Simulation summary

Calculations on a Ti vacancy defect in tetragonal strontium titanate (charge -3, spin 1/2, about C1 symmetry, nucleus: Sr with 12 O at 2.60 to 3.05 Å, 3.05 Å from the atom with the most spin, mean of 2 alike) with DD-PBE0 on HSE06 geometries (remark: this charge is never the stable one; some of the distortion may be the host's own) yield a quadrupole coupling eQVzz/h of ⁸⁷Sr of 18.5 MHz and a net spin on the atom (in its Voronoi cell) of 0.000 electrons.